DFT results

CH3CH(CH3)NC(CH3)NC(CH2)CH3 adsorbed on Al-terminated θ-CuAl2(001) | rev-vdW-DF2 | shortest adsorbate-to-substrate C–Al bond distance 2.10 Å | shortest adsorbate-to-substrate N–Al bond distance 1.93 Å | longest carbon-carbon bond length in the adsorbate 1.53 Å | r_max(C–N), adsorbate-internal bonds 1.51 Å